Calculated properties

According to r²SCAN, AlN (P63mc) at a doping level of 3.0×10²¹ cm⁻³ (6.25% substitution of N by Se) (ordered neutral dopants, r2SCAN lattice parameters of the pristine host, site symmetry 3m) (remark: not checked against measurements; the structure may be peculiar to so small a cell) has a mean nearest-neighbor distance of Se of 2.275 Å, a shortest nearest-neighbor distance of Se of 2.263 Å, a longest nearest-neighbor distance of Se of 2.310 Å, a displacement of Se from the lattice site of 0.03 Å, a magnetic moment per dopant of 1 μB and a mean nearest-neighbor distance of the replaced atom in the undoped host of 1.891 Å. At the r2SCAN+rVV10 level, a Rh substitutional on Ge in ordered GeSe0.75S0.25 (space group P-1) (at the 2i position of the ordered alloy, a site surrounded by 1 S and 2 Se atoms at 2.53 Å on average) (remark: the spin is unsure; a lower state may be missing) shows a unpaired electrons (charge 0) of 1 and a local moment on the Rh atom (charge 0, in its PAW sphere) of 0.51 μB. At the LAK on r2SCAN geometries level, an O atom (bonded to 1 In, 1 Ga and 1 Zn at 1.83 to 2.11 Å) in amorphous In-Ga-Zn oxide (In:Ga:Zn = 1:1:2) (defect-free, quenched sample 8) (remark: such values missed their lab check; a learned potential made the glass) shows a quadrupole coupling C_Q of ¹⁷O of -4.46 MHz. According to optB88-vdW//rev-vdW-DF2, the decomposition of surface-bound Si2H6 to surface-bound SiH3SiH2 and H on Rh(111) with 11.9 coadsorbed F atoms per nm² (surface cell area 1.01 nm²) (remark: the same calculation in rev-vdW-DF2 missed its lab check on clean surfaces' barriers; an adsorbed state may be short-lived; it may split as it lands; the saddle has no imaginary mode on a rigid slab; a reactant or product has no intact minimum) has an activation barrier from the adsorbed reactant of 0.15 eV. According to HSE06 on r2SCAN geometries, an O atom (bonded to 3 Ga; 4.00 Å from the defect) at interstitial H (charge -1; as a hydroxyl; nearest metals Ga at 2.4 Å, Ga at 2.4 Å, Ga at 2.7 Å, Zn at 2.8 Å and Ga at 3.1 Å) in amorphous oxide of Ga and Zn in the atomic ratio 2:1 (remark: such values missed their lab check; a learned potential made the glass; metals trap two of the electrons; includes a lasting rearrangement of the glass) has a quadrupole coupling C_Q of ¹⁷O of 6.02 MHz. At the HSE06 on r2SCAN geometries level, an O atom (bonded to 2 In, 1 Ga and 1 Zn; 3.82 Å from the defect) at an O vacancy holding one H (charge -1; as H on metal; the missing O was bonded to 3 In; nearest metals In at 2.1 Å, In at 2.6 Å, In at 2.6 Å, Ga at 2.6 Å and Ga at 3.1 Å) in amorphous In-Ga-Zn-O (In:Ga:Zn = 2:1:3) (remark: such values missed their lab check; a learned potential made the glass; the structure isn't a minimum in HSE06; it may ionize in a larger cell; metals trap two of the electrons, and in HSE06 such forms are almost never as stable as charge +1) shows a quadrupole coupling C_Q of ¹⁷O of 1.80 MHz. According to PBEsol on HSE06 geometries, interstitial H (charge +1; 6.2 Å into the amorphous In3GaZn2O8 from the interface; nearest its centre are H at 0.0 Å, O at 1.0 Å and O at 1.4 Å) in a stack of non-crystalline HfO2 layer over a non-crystalline In3GaZn2O8 underlayer (remark: atoms' shifts narrowly missed their lab check; one small model of the interface) has an initial-state O 1s binding-energy shift caused by the defect (one atom 1.0 Å from the defect's centre) of 0.60 eV, an initial-state O 1s binding-energy shift caused by the defect (one atom 1.4 Å from the defect's centre) of 0.21 eV, an initial-state In 3d binding-energy shift caused by the defect (one atom 2.4 Å from the defect's centre) of 0.36 eV, an initial-state Ga 2p binding-energy shift caused by the defect (one atom 2.5 Å from the defect's centre) of 0.30 eV, an initial-state In 3d binding-energy shift caused by the defect (one atom 2.5 Å from the defect's centre) of 0.18 eV and an initial-state Zn 2p binding-energy shift caused by the defect (one atom 2.7 Å from the defect's centre) of 0.09 eV. At the r²SCAN level, Zn2SnO4 (P4122) with Hf replacing 25% of the Sn atoms, i.e. 3.1×10²¹ Hf atoms per cm³ (neutral dopants in a periodic supercell, undoped r2SCAN lattice parameters, without SOC) (remark: not checked against measurements) shows a shift of the valence band edge on doping (aligned at the host's cores) of -0.019 eV, a spectral weight kept by the valence band edge of 98 %, a share of the valence band edge on Hf of 0.3 %, a shift of the conduction band edge on doping (aligned at the host's cores) of 0.289 eV, a spectral weight kept by the conduction band edge of 92 % and a share of the conduction band edge on Hf of 1.8 %. At the rev-vdW-DF2 level, subsurface interstitial S under the Si-terminated IrSi(011) surface (axes b < a < c, 1.3 S atoms/nm², most stable site 2.15 to 4.3 Å deep) (remark: a whole plane shifted sideways, so it may depend on the slab's size) shows a height of S above the clean surface's top atoms of -4.39 Å, a distance from S to the nearest Si of 2.09 Å, a distance from S to the nearest Ir of 2.22 Å and a Bader charge of S of -0.63 e. According to HSE06-D3(BJ)//r2SCAN+rVV10, the etch step (*NH)2(*O)Si(OH) + H2O(g) + H2O(g) → (*NH)2Si(OH)2 + *OH + H2O(g) (H2O breaking the Si-O back bond, with a second H2O as the proton's relay) on amorphous Si2N2O with 1.7 NH2, 3.4 OH and 3.4 NH per nm² (at the Si that starts bonded to O at 1.62, O at 1.66, N at 1.70 and N at 1.73 Å, whose 1.66 Å bond breaks, 1.18 nm² cell) (remark: r2SCAN+rVV10 missed its lab check on barriers; its edge-sharing tetrahedra may be unusually reactive; one patch of a glass that a learned potential made; one site of one small amorphous model; the surface is metastable, as it has a lower form) has an activation barrier (from the adsorbed state) of 2.46 eV, a transition-state energy (relative to the separated reactants) of 1.06 eV and a reverse barrier (from the adsorbed products) of 1.97 eV. At the r2SCAN ΔSCF on r2SCAN+rVV10 geometries level, an O atom (bonded to C, and to Zr of the surface; O-C 1.27 Å, O-surface Zr 2.22 Å) of intact adsorbed dicobalt hexacarbonyl tert-butylacetylene on bare monoclinic-phase ZrO2 (-111) substrate (surface coverage 0.75 nm⁻²) (remark: not checked against measurements; at best metastable, as a reacted form is lower) shows a core-level O 1s binding-energy shift (relative to O bonded to C in gaseous CCTBA) of -3.30 eV, an initial-state part of the O 1s shift (relative to O bonded to C in gaseous CCTBA) of -2.03 eV and a final-state (screening) part of the O 1s shift (relative to O bonded to C in gaseous CCTBA) of -1.27 eV. At the r2SCAN molecular dynamics level, one impact of a neutral 25 eV Ar atom on H/Si(111) at 1 ML on top Si sites with 7.8 H atoms per nm² swapped for Br (at normal incidence onto a 0 K slab, aimed 0.1 Å from the highest Si, flight line 0.10 Å from Br (2.2 Å above the top) and 0.10 Å from Si (at the top), depth below the top host atom, heights above it negative) (remark: one trajectory, not a mean) shows a distance from the projectile to its nearest atom (at 48.1 fs) of 3.34 Å. According to r2SCAN+rVV10, the band of the Si-O stretch of O bonded to In and Si (one mode per cell) at the reacting site after the step O-SiMe3* + InMe3 → O-InMe2* + SiMe4 (earlier: SiMe3(NMe2) binds at O-H and loses NMe2 as HNMe2) on (101) surface of α-cristobalite SiO2 with 4.9 Q³ silanols/nm² (cell area 1.6 nm²) (remark: such values missed their lab check in r2SCAN+rVV10; the product may have lower forms) has a harmonic wavenumber of 1015 cm-1 and a harmonic wavenumber with D in place of H of 1015 cm-1. According to HISS + one-dimensional multiphonon theory with HSE06 coupling, a Si substitutional on Sn in rutile SnO2 (net spin moment: 1 μB for charge +1, 0 μB for charge 0) (remark: the carrier changes its orbital on the way; from an extrapolated curve; near or past the s-wave limit, so it only shows fast capture; such values missed their lab check badly, and real capture can be far faster) has a direct multiphonon capture cross-section at 300 K (hole capture at charge 0) of 6.6e-14 cm². According to DD-PBE0 on HSE06 geometries, a complex of a N-on-B antisite defect and an O substitutional on N in h-BN (space group P63/mmc) (at the measured lattice, charge 0, spin 1/2, about Cs symmetry, nucleus: B with 1 O at 1.37 Å and 2 N at 1.43 to 1.45 Å, 2.9 Å from the atom with the most spin, mean of 2 alike) has an isotropic ¹¹B hyperfine coupling a of -0.12 MHz, an axial ¹¹B hyperfine coupling b (A∥ = a + 2b) of 0.69 MHz, a quadrupole coupling eQVzz/h of ¹¹B of 3.70 MHz and a net spin on the atom (in its Voronoi cell) of 0.002 electrons. At the RPBE//rev-vdW-DF2 level, AlH2F* → AlH2* + F* on Al/Ru-terminated RuAl(110) (remark: the top lies below the separated reactants or products) shows an activation barrier from the adsorbed reactant of 1.63 eV and an energy of the transition state relative to the gas-phase reactant of -1.65 eV. At the HISS level, a Tc substitutional on Si in beta-Si3N4 (space group P63/m) (total magnetic moment 2 μB for q = -3 and 3 μB for q = -4, metastable configuration at q = -3) (remark: one charge is never the lowest (negative U); an unsure charge correction; one vibration describes it poorly; such values missed their lab check) shows a Huang Rhys factor (charge -3, from the geometry of charge -4) of 24, an effective phonon energy (charge -3, along the -3/-4 configuration coordinate) of 55 meV, a Huang Rhys factor (charge -4, from the geometry of charge -3) of 22, an effective phonon energy (charge -4, along the -3/-4 configuration coordinate) of 60 meV, an emission width at 0 K (electron capture at charge -3) of 0.44 eV and an emission width at 0 K (hole capture at charge -4) of 0.47 eV. At the PBEsol ΔSCF on r2SCAN geometries level, P on Si's site next to P on Si's site in ZrSiO4 (space group I41/amd) (charge 0, atom: P with 4 O at 1.53 to 1.55 Å, part of the defect) (remark: such values missed their lab check, which had only other elements) shows a core-level P 2p binding-energy shift (relative to P on Si's site at charge +1) of -0.27 eV. At the rev-vdW-DF2 level, the reaction HCHO* → CH2* + O* on Ru(0001) precovered with 1.3 hfac per nm² (1.59 nm² cell, hfac: hexafluoroacetylacetonate) shows a C-O distance in the transition state (breaking bond) of 1.82 Å, a magnitude of the transition state's imaginary frequency (rigid slab) of 595 cm-1, a net Bader charge on the adsorbate in the transition state of -0.81 e and a zero-point correction to the forward barrier of -0.11 eV. According to r²SCAN, an In atom (bonded to 5 O; to 4 O without the defect; 2.89 Å from the defect) at interstitial H (charge -1; as a hydroxyl; nearest metals In at 2.4 Å, In at 2.6 Å, In at 2.6 Å, In at 2.9 Å and In at 2.9 Å) in In2O3 in the amorphous state (remark: such values missed their lab check, which had only other elements; a learned potential made the glass; it may ionize in a larger cell; metals trap two of the electrons, and in HSE06 such forms are almost never as stable as charge +1; includes a lasting rearrangement of the glass) has a quadrupole coupling C_Q of ¹¹⁵In of -228 MHz and a field-gradient asymmetry η of 0.55. At the HSE06 on r2SCAN geometries level, an O atom (bonded to 1 In, 2 Ga and 1 Zn; to 1 In and 2 Ga without the defect; 3.35 Å from the defect) at an O vacancy (charge 0; the missing O was bonded to 1 In and 2 Zn; nearest metals Zn at 1.8 Å, In at 1.8 Å, Zn at 1.8 Å, In at 3.4 Å and In at 3.4 Å) in amorphous In-Ga-Zn-O (In:Ga:Zn = 1:3:2) (remark: such values missed their lab check; a learned potential made the glass) shows a quadrupole coupling C_Q of ¹⁷O of -3.44 MHz. According to PW6B95-D3(BJ)//ωB97X-D3(BJ), vapor-phase HCOOH addition to MoO2Cl2 producing MoO(HCOO)(OH)Cl2 (remark: not checked against measurements) has an activation enthalpy at 298 K (from separated reactants, singlet path) of 9.5 kJ/mol. At the r2SCAN+rVV10 level, a P-3m1 hexagonal La2O3 (0001) film, free-standing, 4 cation layers (indexed on a 3.9 × 3.9 × 6.1 Å cell, 2×2 supercell, 3 O per face each replaced by 2 F, per 53 Å² cell) (remark: not checked against measurements; the film left that phase as it relaxed, and what it became depends on the search; the phase may yet survive in DFT) shows a change from the bulk in the spacing between cation layers 1 and 2 (counted from the surface, mean of both faces) of 10.3 % and a change from the bulk in the spacing between cation layers 2 and 3 (counted from the surface, mean of both faces) of 2.1 %. According to HSE06-D3(BJ)//r2SCAN+rVV10, the reaction Ga* + 3 F* + 2 PMe3(g) → GaF3(PMe3)2(g) at the added Ga atom (originally bonded to 6 F) on GaF3(01-12) slab with one more GaF3 unit (2.01 nm² surface cell) (remark: not checked against measurements) has an overall reaction energy per atom removed of -0.02 eV.